First-principles data

At the DFT (r2SCAN) level, a Zn atom (bonded to 4 O; 3.07 Å from the defect) at an O vacancy (charge 0; the missing O was bonded to 1 In, 1 Ga and 1 Zn; nearest metals In at 1.6 Å, Ga at 1.6 Å, Zn at 2.7 Å, Zn at 3.1 Å and Ga at 3.4 Å) in a-InGaZnO4 (remark: not checked against measurements; a learned potential made the glass; with the core hole its sign may differ) shows a Zn 1s BE shift (initial state only) vs. mean Zn BE of the defect-free film of -0.08 eV and a Zn 1s binding energy shift in the initial-state approximation, relative to the same atom without the defect of -0.20 eV.